Computed values

Q: What does r2SCAN+D4 give for N2H8S2O5 [P1, no. 1]?
A: The enthalpy of formation is -0.75 eV/atom.
In the lab, N2H8S2O5 (phase not stated) shows a formation enthalpy of -299.5 kcal/mol (298 K).

Q: What does r2SCAN+U give for AgMnF3 [Pmn21, no. 31]?
A: The calculated VBM–CBM gap is 1.24 eV.